Simulation summary

pristine NiAl(110), surface Ni atom (bonded to 6 Al and 3 Ni, and to N of the adsorbate; 0.1 Å below the adsorbate-free surface's top heavy atom; one of 2 alike) beside adsorbed atomic N, surface coverage 1.08 nm⁻² / PBEsol ΔSCF on r2SCAN+rVV10 geometries (remark: its lab check passed, but had no case like this; a bond of the surface opens) / BE(Ni 2p3/2) relative to the Fermi edge with single-line experimental calibration: 852.67 eV / Ni 2p3/2 CLS relative to the substrate component: -0.20 eV
NiSi(010) (clean surface, Pnma indexing, b = shortest axis), surface Ni atom (bonded to 3 Si, and to N of the adsorbate; 0.2 Å above the adsorbate-free surface's top heavy atom) beside reacted NF3 (split into N (on Ni and Si) and 3 × F (on Si)), surface coverage 0.89 nm⁻² / RPBE ΔSCF on r2SCAN+rVV10 geometries (remark: its lab check passed, but had no case like this; the thin slab distorts; the surface is metastable, as it has a lower form; its calibration, in a metal, may not carry over; other products may be lower) / BE(Ni 2p3/2) relative to the Fermi edge with single-line experimental calibration: 852.58 eV